Crystal, System, Theory, Remark, Energy relative to the bulk rutile (P42/mnm) phase [meV per cation], Energy of the crystal that it was cut from relative to the bulk rutile (P42/mnm) phase [meV per cation]
2-cation-layer brookite TiO2(210) slab in vacuum, "indexing cell: 9.2 × 5.4 × 5.1 Å, adsorbates: none", one-shot HSE06 on r2SCAN+rVV10 orbitals and geometries, not checked against measurements; these methods wrongly put other TiO2 phases below rutile, 327.1, -42.7